Task: estimate the r2SCAN+rVV10 result for the neutral zinc vacancy (V_Zn) in MnZnY2O6 [C2/m] (40-atom supercell, elemental reference states).
Answer: ΔE_f 5.68 eV